Calculated properties

compound & symmetry & case & functional & remark & result \\
\hline
diamond cubic Si & Fd-3m & Ge on Si's site next to interstitial Si, charge +1, spin 1/2, about Cs symmetry, nucleus: Si with 6 Si at 2.41 to 2.53 Å, part of the defect and with the most spin & PBEsol on HSE06 geometries & this charge is never the stable one & spin density integrated over the atom's Voronoi cell 0.170 electrons \\
gaseous MoO2 & - & name: molybdenum dioxide & ωB97X-D3(BJ) & - & ω_1 (harmonic, 3 modes in ascending order) 290 cm-1; ω_2 (harmonic, 3 modes in ascending order) 990 cm-1; ω_3 (harmonic, 3 modes in ascending order) 1055 cm-1 \\
amorphous In2O3 & - & O atom (bonded to 3 In at 2.07 to 2.13 Å) (the lower in coupling of 2 such), defect-free, quenched sample 2 & r2SCAN & such values missed their lab check; a learned potential made the glass & NQCC C_Q for ¹⁷O 4.73 MHz; electric field gradient asymmetry parameter 0.20 \\
SOCl2 adsorbed on bare RuAl(110) & - & coverage 1.00 per nm², intact & rev-vdW-DF2 & the same calculation in r2SCAN+rVV10 missed its lab check; partly dissociated, with a bond stretched by over 18%; at best metastable, as a reacted form is lower in r2SCAN+rVV10 & ΔE_ads (negative means binding) -2.88 eV \\
amorphous InGaZnO4 of low density (5.53 g/cm³) & - & In atom (with a share of the trapped electrons; neighbours O at 2.08, 2.12, 2.13 and 2.22 Å; nearest metal In at 2.88 Å; 3.37 Å from the defect) at interstitial H (charge -1; as a hydroxyl; nearest metals In at 2.5 Å, Ga at 2.5 Å, Ga at 2.6 Å, Zn at 2.6 Å and In at 3.1 Å) & HSE06 on r²SCAN geometries & such values missed their lab check, which had only other elements; a learned potential made the glass; metals trap two of the electrons, and in HSE06 such forms are almost never as stable as charge +1; includes a lasting rearrangement of the glass & QCC C_Q for In-115 -170 MHz; electric field gradient asymmetry parameter 0.51 \\
electron-attachment-induced dissociation of gaseous TaH into Ta⁻ and a neutral hydrogen atom & - & - & CCSD(T)//ωB97X-D3(BJ) & not checked against measurements; includes a large, rough spin-orbit shift; a ground state's spin is unsure; an atom's spin-orbit lowering may be too small & thermochemical threshold E_th(0 K) 2.38 eV \\
bare W(110) as against amorphous SiO₂ with 4.1 × 10¹⁴ OH/cm² & - & initial uptake of bis(cyclopentadienyl)dimethylhafnium after the inhibitor acetylacetone (enol) (100 Pa; a full layer wherever it stays), precursor partial pressure 10 Pa & transition-state theory on optB88-vdW//r²SCAN+rVV10 (no better than guessing on published processes) & r2SCAN+rVV10 missed its lab check on sticking probabilities; first steps on ideal surfaces, not a film's selectivity; one patch of a glass that a learned potential made; the slab has a lower form; this approach missed its lab check on selectivity; uptake on W(110) is rough & log10[uptake rate on W(110) / uptake rate on SiO₂] at 150 °C -24.8; log10[uptake rate on W(110) / uptake rate on SiO₂] at 250 °C -21.6; log10[uptake rate on W(110) / uptake rate on SiO₂] at 350 °C -19.6 \\
a free-standing (001) film of 6 cation layers cut from polar orthorhombic (Pca21) HfO2 & - & polar axis c, with 1 × (OH⁻ added on the positive face and H⁺ added on the negative face) per 26 Å² cell & LDA on r²SCAN+rVV10 geometries & not checked against measurements & specific surface energy (mean of both faces, relative to the crystal and free H2O at 0 K) 1.37 J m⁻²; energy with respect to the bulk monoclinic (P21/c) phase and isolated H₂O at 0 K 421.1 meV per cation; E(parent bulk) − E(monoclinic P21/c bulk) 48.6 meV per cation \\
fluorinated monoclinic ZrO2(-111), with 18.0 F per nm² & - & reaction ZrCl2* + F* + HCl(g) → ZrCl3* + HF(g) at a top Zr atom (originally bonded to already come out onto the surface, 6.4 Å from its site, and has 6 F), in a rebuilt form of the surface, 1.33 nm² cell & r²SCAN+rVV10 & not checked against measurements; the surface has many rebuilt forms, and lower ones may exist; the surface is metastable, as it has a lower form & reaction energy for uptake of the ligand 0.25 eV \\
bare Ru(0001) versus methylated amorphous SiO₂ (SiOCH model) with 2.8 Si-CH₃ per nm² and 1.4 OH per nm² & - & initial uptake of RuO4 after the inhibitor 2,2,6,6-tetramethyl-3,5-heptanedione (enol) (100 Pa; a layer with a one-molecule gap in each cell wherever it stays), precursor partial pressure 10 Pa & transition-state theory on optB88-vdW//r²SCAN+rVV10 (no better than guessing on published processes) & r2SCAN+rVV10 missed its lab check on sticking probabilities; first steps on ideal surfaces, not a film's selectivity; one patch of a glass that a learned potential made; the slab may have a lower form; this approach missed its lab check on selectivity; uptake on Ru(0001) is rough; uptake on SiOCH may be too low & log10[uptake rate on Ru(0001) / uptake rate on SiOCH] at 150 °C 12.0; log10[uptake rate on Ru(0001) / uptake rate on SiOCH] at 250 °C 10.5; log10[uptake rate on Ru(0001) / uptake rate on SiOCH] at 350 °C 9.5 \\
W on Ga's site near the interface of amorphous Al2O3 on amorphous InGaZnO4 & - & 0.5 Å into the amorphous InGaZnO4 from interface 1 & r2SCAN & one site in one model; shallow levels aren't counted; includes a wider rearrangement of the stack & stable charge state q for any E_F in the a-InGaZnO₄ gap 3 e \\
amorphous Al2O3 with 7.2 OH per nm² & - & N atom (bonded to 2 C, and to Al of the surface) of intact adsorbed pyridine, coverage 0.90 per nm² & r²SCAN ΔSCF on r²SCAN+rVV10 geometries & not checked against measurements; one small patch, and a learned potential made the glass; the surface is metastable, as it has a lower form & core-level N 1s binding-energy shift (relative to N bonded to 2 C in gaseous pyridine) 0.96 eV; initial-state part of the N 1s shift (relative to N bonded to 2 C in gaseous pyridine) 2.01 eV; final-state (screening) part of the N 1s shift (relative to N bonded to 2 C in gaseous pyridine) -1.05 eV \\
SiOCN (amorphous, 11 at% H, model formula Si₄₀O₄₀N₁₈C₁₀H₁₄) & - & one NO molecule, most favorable site in one cell, center to nearest glass atom 3 Å before insertion, shortest contact after insertion 2.45 Å for O–H, no thermal motion & r²SCAN+rVV10 & the glass is a bond-switching model; the search can miss sites where the gas takes an electron or reacts & highest harmonic frequency of the guest (host atoms fixed) 1960 cm-1; 2nd highest guest harmonic frequency in the frozen-host approximation 130 cm-1; 3rd highest harmonic frequency of the guest (host atoms fixed) 90 cm-1; harmonic vibrational frequency of the guest's 4th highest mode with the glass atoms frozen 80 cm-1; harmonic vibrational frequency of the guest's 5th highest mode with the glass atoms frozen 60 cm-1; harmonic vibrational frequency of the guest's 6th highest mode with the glass atoms frozen 40 cm-1 \\
amorphous In-Ga oxide (In:Ga = 3:1) & - & O atom (bonded to 1 In and 2 Ga; 3.15 Å from the defect) at an O vacancy (charge 0; the missing O was bonded to 4 In; nearest metals In at 1.8 Å, In at 2.2 Å, In at 2.3 Å, In at 2.4 Å and Ga at 3.6 Å) & HSE06 on r²SCAN geometries & such values missed their lab check; a learned potential made the glass & NQCC C_Q for ¹⁷O 6.03 MHz \\
amorphous phase of In-Ga-Zn-O with 3:1:2 cation stoichiometry & - & O atom (of a hydroxyl; neighbours In at 2.14 Å (which has 6 O), In at 2.31 Å (6 O), In at 2.46 Å (6 O); H at 0.977 Å; 0.98 Å from the defect) at interstitial H (charge +1; as a hydroxyl; nearest metals In at 2.6 Å, In at 2.7 Å, In at 2.8 Å, Ga at 2.8 Å and In at 2.9 Å) & LAK on r²SCAN geometries & such values missed their lab check; a learned potential made the glass & NQCC C_Q for ¹⁷O -5.79 MHz; electric field gradient asymmetry parameter 0.44 \\
the reaction CH3CHCHC* → CH2CHCHC* + H* on Ir(211) & - & - & r²SCAN+rVV10//rev-vdW-DF2 & not checked against measurements & reaction energy with each species adsorbed separately -0.79 eV \\
AlN(10-10) with 1 ML NH₂ atop surface Al and 1 ML H atop surface N (one per site) & - & band of the antisymmetric Al-N stretch of NH bonded to three Al (mixed with the skeletal bend at NH bonded to three Al; one mode per cell) at the reacting site after the step N-H* + HfCl4 → N-HfCl3* + HCl, lateral cell size 0.9 nm² & HSE06-D3(BJ) & not checked against measurements; the product may have lower forms; less sure, as it couples to atoms that were held & infrared intensity per cell for polarization perpendicular to the surface 0.2 km/mol \\
(100) HfF₄ surface & - & ligand transfer F* + AlCl(CH3)2 → Cl* + AlF(CH3)2, which hands Cl to a top Hf atom (originally bonded to 6 F), lateral cell area of 1.52 nm² & transition-state theory on r²SCAN+rVV10 & this method missed its lab check on barriers; a higher saddle may lie on the way; a lower path may exist; the products lie above the transition state & log10 of the surface reaction rate constant in s⁻¹ at 150 °C, from the adsorbed state 9.0; log10 of the surface reaction rate constant in s⁻¹ at 250 °C, from the adsorbed state 9.7; log10 of the surface reaction rate constant in s⁻¹ at 350 °C, from the adsorbed state 10.2 \\
bare Ru(0001) slab & - & HfCl4 adsorbed on a full inhibitor layer of diethyl disulfide (bound by Et2S2 → 2 C2H5S*; 2.5 per nm²), less one molecule per cell,, lateral cell area: 1.57 nm² & transition-state theory on r²SCAN+rVV10 & not checked against measurements; with estimated vibrations & Arrhenius activation energy E_a,des for desorption of the intact molecule, T = 250 °C 3.06 eV; log10 of the pre-exponential factor for molecular desorption in s⁻¹ at 250 °C 17.6; decadic logarithm of the molecular desorption rate constant in s⁻¹ at 150 °C -18.9; decadic logarithm of the molecular desorption rate constant in s⁻¹ at 250 °C -11.9; decadic logarithm of the molecular desorption rate constant in s⁻¹ at 350 °C -7.2 \\
amorphous In-Zn-O with In:Zn = 1:5 & - & Zn atom (bonded to 4 O; to 5 O without the defect; 3.94 Å from the defect) at an O vacancy (charge 0; the missing O was bonded to 1 In and 4 Zn; nearest metals Zn at 1.7 Å, Zn at 1.7 Å, In at 2.3 Å, Zn at 2.3 Å and Zn at 2.4 Å) & HSE06 on r²SCAN geometries & such values missed their lab check; a learned potential made the glass; it may ionize in a larger cell & QCC C_Q for Zn-67 -12.6 MHz \\
amorphous SiO₂ surface bearing 4.1 OH groups per nm² & - & reaction O-H* + MoO2Cl2 → O-MoO2Cl* + HCl at a full inhibitor layer of pinacolborane (bound by HBpin + H* → BC6H12O2* + H2; 2.8 per nm²), supercell area 1.45 nm², p_gas = 10 Pa & transition-state theory on optB88-vdW//r²SCAN+rVV10 & not checked against measurements; one patch of a glass that a learned potential made; the reference layer relaxed to a lower form; the slab has a lower form; with estimated vibrations & Arrhenius activation energy E_a with the adsorbed state as initial state, T = 400 °C 1.75 eV; log10 of the first-order rate constant for reaction of the adsorbed species, in s⁻¹, at 400 °C -0.8; base-10 logarithm of the reverse rate coefficient in s⁻¹ at 400 °C 11.8; log10 of the reaction probability per surface collision at 400 °C -13.8 \\
4H-SiC:As (P63mc, 0.781% of C sites, [As] = 3.8×10²⁰ cm⁻³) & - & r2SCAN cell dimensions of the dopant-free crystal, periodic neutral dopants, h site 4-fold coordinated by Si, local point group 3m, spin-orbit effects excluded & r2SCAN & the same calculation in HSE06 missed its lab check; another form is close in energy, and other methods may prefer it & m*_opt ∥ c (undoped host, rigid bands, same n) 0.450 mₑ; conductivity effective mass perpendicular to c (pristine host, rigid-band model, same electron density) 0.389 mₑ \\
one H atom captured in an O vacancy in a-InGaZnO_x (In:Ga:Zn = 2:3:1) & - & N = 7 sites, environment 1 In + 2 Ga, mean & HSE06 & a learned potential made the glass; not checked against measurements; in r2SCAN it would probably ionise first at some sites & lowest saddle-point energy relative to the metal-bound H state for a single hop to a hydroxyl, q = +1 1.21 eV \\
gas-phase reaction HfCl4(NMe3) → HfCl4 + NMe3 & - & - & a collision-limit estimate on CCSD(T)//PBE0-D3(BJ) & not checked against measurements & log10 of the upper limit to the high-pressure-limit rate constant (s⁻¹) at 200 °C 7.0; log10 of the upper limit to the high-pressure-limit rate constant (s⁻¹) at 300 °C 9.0; log10 of the upper limit to the high-pressure-limit rate constant (s⁻¹) at 400 °C 10.4 \\